Formula & System & Method & Remark & Result \\
\hline
the gas-phase protolysis ZrF4 + (CH3)3CNH2 → Zr((CH3)3CNH)F3 + HF & - & ωB97X-D3(BJ) & - & reaction entropy at 298 K and 1 bar -14.8 J/(mol K); zero-point contribution to the reaction enthalpy -9.6 kJ/mol \\
the gas-phase abstraction Sc(Me-amd)3 + OH → Sc(CH3NC(CH3)NCH2)(Me-amd)2 + H2O & Me-amd: N,N'-dimethylacetamidinate & ωB97X-D3(BJ) & - & reaction entropy at 298 K and 1 bar 10.1 J/(mol K); zero-point contribution to the reaction enthalpy -1.9 kJ/mol \\
gas-phase reaction Ti(CH$_{3}$)Cl$_{3}$ + CH$_{3}$OH → Ti(CH$_{3}$O)Cl$_{3}$ + CH$_{4}$ & - & ωB97X-D3(BJ) & - & reaction entropy at 298 K and 1 bar -17.7 J/(mol K); zero-point contribution to the reaction enthalpy 0.9 kJ/mol \\
Ni(tmeda)Cl$_{2}$ + O → Ni(CH$_{3}$N(CH$_{2}$)CH$_{2}$CH$_{2}$N(CH$_{3}$)CH$_{3}$)Cl$_{2}$ + OH in the gas phase & tmeda: tetramethylethylenediamine & ωB97X-D3(BJ) & spin-contaminated & reaction entropy at 298 K and 1 bar 23.0 J/(mol K); zero-point contribution to the reaction enthalpy -10.9 kJ/mol \\
abstraction reaction CH$_{3}$ + Rh(Me-amd)(CO)$_{2}$ → CH$_{4}$ + Rh(CH$_{3}$NC(CH$_{3}$)NCH$_{2}$)(CO)$_{2}$ (gas phase) & Me-amd: N,N'-dimethylacetamidinate & ωB97X-D3(BJ) & - & reaction entropy at 298 K and 1 bar -15.6 J/(mol K); zero-point contribution to the reaction enthalpy 7.2 kJ/mol \\
the gas-phase protolysis VOCl3 + HN(CH3)2 → VO(N(CH3)2)Cl2 + HCl & - & ωB97X-D3(BJ) & - & reaction entropy at 298 K and 1 bar -17.7 J/(mol K); zero-point contribution to the reaction enthalpy -12.0 kJ/mol \\
gas-phase reaction Lu(OMe)3 → Lu(OMe)2 + OMe & - & PBE0-D3(BJ) & not checked against measurements & reaction entropy at 298 K and 1 bar 161 J/(mol K) \\
gas-phase protolysis MoH2Cp2 + CH3CH2OH → MoH(CH3CH2O)Cp2 + H2 & - & ωB97X-D3(BJ) & - & reaction entropy at 298 K and 1 bar -54.1 J/(mol K); zero-point contribution to the reaction enthalpy -19.1 kJ/mol \\
gas-phase reaction Ti(NMe2)(OMe)3 → Ti(OMe)3 + NMe2 & - & PBE0-D3(BJ) & not checked against measurements & reaction entropy at 298 K and 1 bar 196 J/(mol K) \\
gas-phase protolysis Hf(N(CH3)2)4 + (CH3)3CNH2 → Hf((CH3)3CNH)(N(CH3)2)3 + HN(CH3)2 & - & ωB97X-D3(BJ) & - & reaction entropy at 298 K and 1 bar -7.2 J/(mol K); zero-point contribution to the reaction enthalpy 1.6 kJ/mol \\
the gas-phase protolysis MoH2Cp2 + (CH3)3CNH2 → MoH((CH3)3CNH)Cp2 + H2 & - & ωB97X-D3(BJ) & - & reaction entropy at 298 K and 1 bar -57.5 J/(mol K); zero-point contribution to the reaction enthalpy -20.4 kJ/mol \\
the gas-phase oxidative addition Rh(Me-amd)(CO)2 + CH3CH2I → Rh(Me-amd)(C2H5)I(CO)2 & Me-amd: N,N'-dimethylacetamidinate & ωB97X-D3(BJ) & a species has a lower, rearranged form; the path may end in a higher isomer of the product & reaction entropy at 298 K and 1 bar -187.7 J/(mol K); zero-point contribution to the reaction enthalpy 5.5 kJ/mol \\
gas-phase insertion Pt(MeCp)(CH3)3 + SiHCl → Pt(SiHClCH3)(MeCp)(CH3)2 & - & ωB97X-D3(BJ) & - & reaction entropy at 298 K and 1 bar -184.1 J/(mol K); zero-point contribution to the reaction enthalpy 11.9 kJ/mol \\
gas-phase reaction Si(CH$_{3}$)$_{3}$(NH$_{2}$) + NH$_{3}$ → Si(CH$_{3}$)$_{2}$(NH$_{2}$)$_{2}$ + CH$_{4}$ & - & ωB97X-D3(BJ) & - & reaction entropy at 298 K and 1 bar -11.7 J/(mol K); zero-point contribution to the reaction enthalpy 0.1 kJ/mol \\
gas-phase ligand exchange Ta((CH3)3CN)(N(CH3)2)3 + SiH2Cl2 → TaH((CH3)3CN)(N(CH3)2)2 + SiHCl2N(CH3)2 & - & ωB97X-D3(BJ) & - & reaction entropy at 298 K and 1 bar 34.6 J/(mol K); zero-point contribution to the reaction enthalpy -0.8 kJ/mol \\
gas-phase silylation Ir(cod)Cp + SiH4 → Ir(SiH3)(cod) + CpH & cod: 1,5-cyclooctadiene & ωB97X-D3(BJ) & - & reaction entropy at 298 K and 1 bar 52.0 J/(mol K); zero-point contribution to the reaction enthalpy 2.0 kJ/mol \\
the gas-phase protolysis Ir(CH3O)F5 + CH3OH → Ir(CH3O)2F4 + HF & - & ωB97X-D3(BJ) & - & reaction entropy at 298 K and 1 bar -28.2 J/(mol K); zero-point contribution to the reaction enthalpy -7.8 kJ/mol \\
gas-phase ligand exchange Ru(Et)Cp(CO)2 + TiCl$_{4}$ = RuClCp(CO)2 + Ti(C$_{2}$H$_{5}$)Cl$_{3}$ & - & ωB97X-D3(BJ) & - & reaction entropy at 298 K and 1 bar 30.5 J/(mol K); zero-point contribution to the reaction enthalpy -5.5 kJ/mol \\
gas-phase reaction MoCp2 + Si(NH2)(OSiH3)3 → MoH(NHSi(OSiH3)3)Cp2 & second reactant: a molecular model of an amino group on oxide; surface modeled: silicon oxynitride & ωB97X-D3(BJ) & - & reaction entropy at 298 K and 1 bar -237.7 J/(mol K); zero-point contribution to the reaction enthalpy 9.8 kJ/mol \\
reaction of RhCl2I with HI to form RhClI2 and HCl in the gas phase & - & ωB97X-D3(BJ) & a ground state's spin is unsure & reaction entropy at 298 K and 1 bar -11.4 J/(mol K); zero-point contribution to the reaction enthalpy 2.9 kJ/mol \\
gas-phase reaction Rh(CH$_{3}$O)F$_{5}$ + CH$_{3}$OH → Rh(CH$_{3}$O)$_{2}$F$_{4}$ + HF & - & ωB97X-D3(BJ) & spin-contaminated; a ground state's spin is unsure & reaction entropy at 298 K and 1 bar -29.7 J/(mol K); zero-point contribution to the reaction enthalpy -9.7 kJ/mol \\
oxidative addition RuCl4(g) + CH3CH2I(g) → Ru(C2H5)Cl4I(g) & - & ωB97X-D3(BJ) (ωB97X-V for some structures) & a ground state's spin is unsure; spin-contaminated; a species has a lower, rearranged form; a species is a high-lying triplet, not what would really form & reaction entropy at 298 K and 1 bar -147.0 J/(mol K); zero-point contribution to the reaction enthalpy 0.4 kJ/mol \\
reaction RuOF$_{4}$(g) + SiHCl$_{3}$(g) → RuO(SiCl$_{3}$)F$_{3}$(g) + HF(g) & - & ωB97X-D3(BJ) & a species has a lower, rearranged form & reaction entropy at 298 K and 1 bar -9.1 J/(mol K); zero-point contribution to the reaction enthalpy -3.4 kJ/mol \\
gas-phase ligand-exchange reaction PtF$_{6}$ + SiH$_{3}$N(CH$_{3}$)$_{2}$ → Pt(N(CH$_{3}$)$_{2}$)F$_{5}$ + SiH$_{3}$F & - & ωB97X-D3(BJ) & spin-contaminated; a species has a lower, rearranged form & reaction entropy at 298 K and 1 bar -14.0 J/(mol K); zero-point contribution to the reaction enthalpy -4.4 kJ/mol \\